Calculated properties

| Compound | System | Method | Remark | Result |
|---|---|---|---|---|
| amorphous Ta59Hf18Zr18Si5 oxide | - | r²SCAN+rVV10 | a learned potential made the glass | constant-volume specific heat (harmonic approximation, 500 K) 0.373 kJ/(kg K); constant-volume specific heat (harmonic approximation, 600 K) 0.387 kJ/(kg K) |
| amorphous InWOx (In:W = 83:17) | - | r²SCAN+rVV10 | a learned potential made the glass | constant-volume specific heat (harmonic approximation, 100 K) 0.160 kJ/(kg K); constant-volume specific heat (harmonic approximation, 150 K) 0.229 kJ/(kg K); constant-volume specific heat (harmonic approximation, 200 K) 0.280 kJ/(kg K); constant-volume specific heat (harmonic approximation, 250 K) 0.318 kJ/(kg K); constant-volume specific heat (harmonic approximation, 300 K) 0.346 kJ/(kg K); constant-volume specific heat (harmonic approximation, 400 K) 0.381 kJ/(kg K) |
| amorphous O-La-Al (20 at.% La and 20 at.% Al, balance O) | Ti interstitial, average over sites, Fermi level at the valence band maximum, chemical potential of Ti set to ω-phase titanium | DFT-r2SCAN | the same calculation in HSE06 failed its lab check; a learned potential made the glass | formation energy E^f[X^q] at q = +4 -9.61 eV; formation energy E^f[X^q] at q = +3 -7.52 eV; formation energy E^f[X^q] at q = +2 -4.48 eV; formation energy E^f[X^q] at q = +1 -1.13 eV; formation energy E^f[X^q] at q = 0 2.52 eV |
| amorphous Co0.61P0.21Ta0.18 | - | DFT-r2SCAN | a learned potential made the glass | constant-volume specific heat (harmonic approximation, 100 K) 0.171 kJ/(kg K); constant-volume specific heat (harmonic approximation, 150 K) 0.234 kJ/(kg K); constant-volume specific heat (harmonic approximation, 200 K) 0.268 kJ/(kg K); constant-volume specific heat (harmonic approximation, 250 K) 0.288 kJ/(kg K); constant-volume specific heat (harmonic approximation, 300 K) 0.300 kJ/(kg K); constant-volume specific heat (harmonic approximation, 400 K) 0.313 kJ/(kg K) |
| amorphous O-Ga (40 at.% Ga, balance O) | substitutional Zr impurity at the Ga site, mean value for the sites sampled | DFT-HSE06 | this method failed its lab check; a learned potential made the glass; only 2 of 6 sites gave a value | E(1+/1-) - E_VBM 4.18 eV; E_CBM - E(1+/1-) -0.45 eV |
| amorphous Hf0.67Si0.27Al0.06O1.97 | - | r²SCAN+rVV10 | a learned potential made the glass | constant-volume specific heat (harmonic approximation, 500 K) 0.397 kJ/(kg K); constant-volume specific heat (harmonic approximation, 600 K) 0.414 kJ/(kg K) |
| amorphous Bi0.5Si0.5O1.75 | - | r²SCAN+rVV10 | a learned potential made the glass | density (d) 5.795 g cm⁻³; elastic modulus (E) 55.312 GPa; mean coordination of the cations 4.574; average bond length 1.994 angstrom; formation energy E_f -2.234 eV per atom |
| amorphous Sn0.5In0.3Ge0.2O1.85 | - | r²SCAN with HSE06's shift | a learned potential made the glass | calculated Tauc bandgap Eg 2.409 eV; index of refraction (n) for 633 nm light 2.038 |
| amorphous silicon lanthanum aluminum oxynitride (La/(Si+La+Al) = 0.24, Al/(Si+La+Al) = 0.16, N/(N+O) = 0.59) | - | r²SCAN+rVV10 | a learned potential made the glass | mass per unit volume 4.06 g cm⁻³ |
| amorphous Ge0.48Se0.38Te0.14 | - | r²SCAN+rVV10 | a learned potential made the glass | constant-volume specific heat (harmonic approximation, 100 K) 0.219 kJ/(kg K); constant-volume specific heat (harmonic approximation, 150 K) 0.256 kJ/(kg K); constant-volume specific heat (harmonic approximation, 200 K) 0.274 kJ/(kg K); constant-volume specific heat (harmonic approximation, 250 K) 0.283 kJ/(kg K); constant-volume specific heat (harmonic approximation, 300 K) 0.288 kJ/(kg K); constant-volume specific heat (harmonic approximation, 400 K) 0.294 kJ/(kg K) |
| amorphous Ti0.59Si0.29Hf0.12O2 | - | r²SCAN+rVV10 | a learned potential made the glass | density (d) 4.033 g cm⁻³; elastic modulus (E) 97.209 GPa; mean coordination of the cations 5.064; average bond length 1.878 angstrom; formation energy E_f -3.224 eV per atom |
| amorphous Ti50Bi45Ge5 oxide | - | r²SCAN+rVV10 | a learned potential made the glass | mean Born charge of Bi 4.34 e; mean Born charge of Ge 3.84 e; mean Born charge of O -2.65 e; mean Born charge of Ti 5.07 e |
| amorphous Ta0.59Y0.22Si0.19O2.19 | - | r²SCAN+rVV10 | a learned potential made the glass; this method failed its lab check; its conductivities tend to be low | kAF (T = 300 K) 0.627 W/(m·K); heat diffusivity at room temperature 0.301 mm²/s |
| amorphous Sb0.46Se0.33As0.21 | - | r²SCAN with HSE06's shift | a learned potential made the glass; this method failed a lab check: Tauc gap, between like materials | calculated Tauc bandgap Eg 0.630 eV |
| amorphous S-Ga (30 at.% Ga, balance S) | - | r²SCAN+rVV10 | a learned potential made the glass; this method failed its lab check; its conductivities tend to be low | Allen–Feldman thermal conductivity κAF at T = 100 K 0.186 W/(m·K); Allen–Feldman thermal conductivity κAF at T = 150 K 0.208 W/(m·K); Allen–Feldman thermal conductivity κAF at T = 200 K 0.219 W/(m·K); Allen–Feldman thermal conductivity κAF at T = 250 K 0.225 W/(m·K); Allen–Feldman thermal conductivity κAF at T = 400 K 0.232 W/(m·K); Allen–Feldman thermal conductivity κAF at T = 500 K 0.234 W/(m·K) |
| amorphous boron-nitrogen-hydrogen (45 at.% B, 29 at.% N and 26 at.% H, 2.031 g/cc) | - | r²SCAN+rVV10 | a learned potential made the glass | elastic modulus (E) 161.582 GPa; mean coordination 3.760; average bond length 1.568 angstrom; formation energy E_f -0.529 eV per atom; hydrostatic stress (compression positive) 2.918 GPa |